DFT results

With r2SCAN+rVV10 shifted to the HSE06 gap, we obtain for C21H14F2OS [P21] a photon energy hν at the 1 per micron onset of direct absorption of 3.45 eV, a calculated energy difference ΔE (absorption onset minus band gap) of 0.07 eV, a photon energy hν at the 10 per micron onset of direct absorption of 3.56 eV, a direct absorption coefficient at 589 nm of 0.00 per μm and an ideal solar cell efficiency for a 0.5 μm thick absorber with direct absorption only of 1.4 %. Calculations on C<sub>40</sub>H<sub>24</sub>N<sub>2</sub>Ni<sub>2</sub>O<sub>10</sub> [No. 2] with HSE06 hybrid DFT yield a calculated band gap of 3.6 eV.